Simulation summary

orthorhombic LiAgPd2F8 (#65) | r²SCAN | nearest-neighbour bond length d(Pd–F) 1.94 Å | nearest-neighbour bond length d(Li–F) 2.09 Å | nearest-neighbour bond length d(Ag–F) 2.29 Å
hexagonal Ti4SnPN2 (#187) | r²SCAN | L* 78 | CIELAB a* 2 | colour coordinate b* 2 | CIELAB chroma 3
NaLi2Ba3H9 (P-3m1) | r²SCAN | hull distance 9 meV/atom | energy of cohesion 2.67 eV/atom | crystal density 3.75 g cm⁻³
monoclinic Ca3Mg4Cu2 (#12) | r²SCAN | width of the hyperbolic frequency range 0.00 eV | ⟨ε2^inter⟩ (800–2500 nm) 43
Y2S3 (Pnma) | r²SCAN | shear elastic modulus 44.6 GPa | modulus of elasticity in tension 113 GPa | Poisson's ratio (μ) 0.27 | crystal density 4.20 g cm⁻³ | bulk modulus 82.2 GPa | universal anisotropy index (5G_V/GR + KV/KR − 6) 0.28; vs measured: Y2S3 (monoclinic, P21/m): density 3.87 g/cm³ (theoretical density)
cubic TaFeRuGe (#216) | r²SCAN | net magnetization 0.00 μ_B/atom
monoclinic CaAgScTe3 (#12) | r²SCAN+rVV10 | electric field gradient Vzz at Ag -2.95 ×10²¹ V/m² | EFG asymmetry (Ag) 0.63 | electric field gradient Vzz at Ca 1.19 ×10²¹ V/m² | EFG asymmetry (Ca) 0.54 | magnitude of the Ca quadrupole coupling constant 1.17 MHz | highest Ca NQR frequency 0.244 MHz
monoclinic RbPH2 (#15) | r²SCAN shifted to the HSE06 gap | static index of refraction (electronic only) 1.76 | high-frequency dielectric constant 3.11 | refractive index at 589 nm 1.84 | birefringence in the long-wavelength limit 0.094 | birefringence (λ = 589 nm) 0.149 | Abbe value 13
hexagonal Sc3Pd5In (#193) | r²SCAN | absorptive part of the interband relative permittivity at 0.5 eV 136 | absorptive part of the interband relative permittivity at 0.75 eV 53 | absorptive part of the interband relative permittivity at 1 eV 33 | absorptive part of the interband relative permittivity at 1.25 eV 20 | absorptive part of the interband relative permittivity at 1.5 eV 15 | absorptive part of the interband relative permittivity at 2 eV 13
triclinic MgS2O6·6H2O (#2) | r²SCAN+rVV10 | average partial charge on magnesium by Bader partitioning 1.78 e | average partial charge on hydrogen by Bader partitioning 0.64 e | average partial charge on sulfur by Bader partitioning 3.31 e | average partial charge on oxygen by Bader partitioning -1.34 e
rhombohedral Cu3GaTe4 (#160) | r²SCAN+rVV10 | occupied Te 5s band centre relative to EF -11.54 eV | 5p orbital population per Te atom (occupied states) 4.5 | occupied Te 5p band centre relative to EF -3.11 eV
monoclinic Ti5TaC3 (#12) | r²SCAN | volume-normalized absorption cross section of a small nanosphere in water (400–700 nm) 14 μm²/μm³ | volume-normalized absorption cross section of a small nanosphere in water (700–1350 nm) 6.7 μm²/μm³
orthorhombic Ba2ZrSeS3 (#71) | r²SCAN+rVV10 | nearest-neighbour bond length d(Zr–S) 2.48 Å | nearest-neighbour bond length d(Zr–Se) 2.58 Å | nearest-neighbour bond length d(Ba–S) 3.05 Å
monoclinic Ca3Zn2Ge4 (#12) | r²SCAN | L* 75 | CIELAB a* 2 | colour coordinate b* -7 | CIELAB chroma 7
orthorhombic FrLuCuS3 (#63) | HSE06 | computed electronic band gap 0.52 eV
La4SiTeSe2 (P2/m) | HSE06 | computed electronic band gap 0.00 eV
tetragonal La4GeAs2 (#122) | r²SCAN+rVV10 | E_form -1.36 eV/atom
tetragonal Pd3Au12Zn (#123) | r²SCAN | N(EF) with SOC 0.34 per eV per atom
Mg2TiAu3 (P4/mmm) | r²SCAN | logarithmic volume derivative of the magnetic moment 0.41 | bulk modulus 106 GPa
monoclinic KNi3(PO4)(P2O7) (#14) | HSE06 | computed electronic band gap 5.41 eV
monoclinic C2H12Cl6N6Sn (#15) | r²SCAN+rVV10 shifted to the HSE06 gap | static index of refraction (electronic only) 1.68 | high-frequency dielectric constant 2.81 | refractive index at 589 nm 1.70 | birefringence in the long-wavelength limit 0.101 | birefringence (λ = 589 nm) 0.105 | Abbe value 39
orthorhombic Ni14RuIr (#38) | r²SCAN | N(EF) with SOC 1.17 per eV per atom | atomisation energy per atom including spin-orbit effects 4.73 eV/atom
orthorhombic BaAgIn2 (#63) | r²SCAN | 5p orbital population per In atom (occupied states) 2.5 | occupied In 5p band centre relative to EF -2.20 eV
monoclinic Ag5Zn6Al (#12) | r²SCAN | real part of the dielectric constant at a wavelength of 633 nm -21 | imaginary dielectric function ε2(633 nm) 20